At the vdW-DF-cx level, Si substituting for N (site 3 of 3) in Sc4AlN5 (space group R-3m) (1 in 20) (remark: doubtful: it includes the strain energy of another functional's geometry) shows a substitution energy of 8.0 eV.
According to SevenNet-0 (machine-learned potential), N(O) (site 2 of 3) in O8 Ti3 Zr1 (space group C222, no. 21) (1 in 24) has a substitution energy of 4.4 eV.
According to PET-OMat-S (machine-learned potential), N substituting for C in Zr2CS MAX phase (space group P63/mmc) (1 in 8) has a substitution energy of -1.3 eV.
According to SevenNet-0 (machine-learned potential), La(Sr) in cubic SrTiO₃ (1 in 8) has a substitution energy of -1.2 eV.
At the MACE-MPA-0 (machine-learned potential) level, P substituting for N in Zr2CN (space group R-3m) (1 in 7) shows a substitution energy of 2.2 eV.
At the r2SCAN+rVV10 level, P(Ge) in diamond-cubic Ge (space group Fd-3m, no. 227) (1 in 54) (remark: doubtful: it includes the strain energy of another functional's geometry) shows a substitution energy of 0.4 eV.
According to r2SCAN+D3(BJ)-ATM, Ti(V) in Na3 O4 V1 (space group I-42m, no. 121) (1 in 4) has a substitution energy of 1.7 eV.
At the PBE level, B(Si) in beta-Si₃N₄ (space group P6₃/m, no. 176) (1 in 12) shows a substitution energy of 2.6 eV.
According to rev-vdW-DF2, Sb substituting for Ta in TaSnSe4 (space group P-3m1) (1 in 4) has a substitution energy of 1.3 eV.
At the PBE level, As(Se) in La1 Na1 O1 Se1 (space group R3m, no. 160) (1 in 13) shows a substitution energy of 2.8 eV.
According to SevenNet-0 (machine-learned potential), P(Si) (site 3 of 3) in Ge5 Si3 (space group P3m1, no. 156) (1 in 12) has a substitution energy of 0.1 eV.
According to PBEsol, Ga substituting for Al (site 1 of 2) in In5Al2P7 (space group Cm) (1 in 6) has a substitution energy of 0.4 eV.
At the r²SCAN level, Sb(Si) in β-tin Si (1 in 48) shows a substitution energy of 0.7 eV.
According to PBE, Te substituting for Cl (site 2 of 2) in Li4Cl3Br (space group Cmmm) (1 in 12) has a substitution energy of 3.9 eV.
At the r²SCAN level, Sc(Ca) in Ca1 Cl1 F1 (space group P6₃/mmc, no. 194) (1 in 8) shows a substitution energy of 2.1 eV.
According to SCAN, Ga(Pt) (11-fold site) in Al3 Nb1 Pt2 (space group Pmc2₁, no. 26) (1 in 8) (remark: doubtful: it includes the strain energy of another functional's geometry) has a substitution energy of 0.9 eV.
According to r²SCAN, Si(Ga) (site 1 of 2) in Al1 Ga2 In1 O6 (space group Cm, no. 8) (1 in 6) (remark: doubtful: it includes the strain energy of another functional's geometry) has a substitution energy of -0.6 eV.
At the PET-OMat-S (machine-learned potential) level, N(C) (next to 4 Nb and 2 Ta) in C3 Nb1 Ta2 (space group I4/mmm, no. 139) (1 in 15) shows a substitution energy of -0.9 eV.
At the PET-MAD-S 1.6 (machine-learned potential) level, As(Se) (site 2 of 6) in Se3 Ta2 Te1 (space group P3m1, no. 156) (1 in 18) (remark: doubtful: it includes the strain energy of another functional's geometry) shows a substitution energy of 0.9 eV.
At the r²SCAN level, As substituting for Ge in GeSi4C (space group P3m1) (1 in 4) shows a substitution energy of 1.0 eV.
According to LDA, Ge(As) (site 1 of 2) in Al2 As1 In2 Sb3 (space group Pm, no. 6) (1 in 4) (remark: doubtful: it includes the strain energy of another functional's geometry) has a substitution energy of 1.1 eV.
According to vdW-DF-cx, Si(Ga) in fluorite-type PtGa₂ (space group Fm-3m, no. 225) (1 in 16) (remark: doubtful: it includes the strain energy of another functional's geometry) has a substitution energy of 0.1 eV.
According to PBEsol, C(N) in Au1 Ca2 N1 (space group P2₁/m, no. 11) (1 in 8) (remark: doubtful) has a substitution energy of 3.8 eV.
At the MACE-MPA-0 (machine-learned potential) level, As(N) (next to 1 Hf and 5 Ti) in Hf1 N2 Ti3 (space group Amm2, no. 38) (1 in 8) shows a substitution energy of 3.9 eV.